{"formula": "LuTiSi", "sg": "P4/nmm", "xc": "r2SCAN", "average Bader volume of Lu [Å^3]": 16.3, "average Bader volume of Ti [Å^3]": 13.4, "average Bader volume of Si [Å^3]": 28.7}
{"formula": "Tc2Cl8F", "sg": "C2/m", "xc": "HSE06", "calculated electronic band gap [eV]": 0.15}
{"formula": "intermetallic Zr3Pd3Bi4", "sg": "I-43d", "xc": "r2SCAN", "average Bader charge of Zr [e]": 1.59, "average Bader charge of Pd [e]": -1.10, "average Bader charge of Bi [e]": -0.37}
{"formula": "BaZnGa2Al", "sg": "I-4m2", "xc": "r2SCAN", "calculated electronic band gap [eV]": 0.00}
{"formula": "KTi3F9", "sg": "C2", "xc": "HSE06", "maximum absolute local magnetic moment on Ti (atomic-sphere integration) [Bohr magnetons]": 0.99}
{"formula": "ZrFe4Au", "sg": "F-43m", "case": "197Au Mössbauer spectrum", "xc": "r2SCAN", "Au Mössbauer ΔEQ [mm/s]": 0.00}
{"formula": "La4ReBr5", "sg": "C2/m", "xc": "r²SCAN+rVV10", "volume-specific absorption cross-section σ_abs/V of a small sphere in H₂O (400–700 nm) [μm²/μm³]": 11, "volume-specific absorption cross-section σ_abs/V of a small sphere in H₂O (700–1350 nm) [μm²/μm³]": 2.3}
{"formula": "K3LiCu2F9", "sg": "P-3m1", "xc": "r2SCAN", "NN Cu–F separation [Å]": 1.91, "NN Li–F separation [Å]": 2.05, "NN K–F separation [Å]": 2.77}